Crystal  Symmetry  Theory  V/N [Å^3/atom]
Zr$_2$HfS$_2$Se$_4$  P3m1  r²SCAN+rVV10  24.5
TaCr$_2$AlC$_2$  P6$_3$/mmc  r²SCAN+rVV10  11.7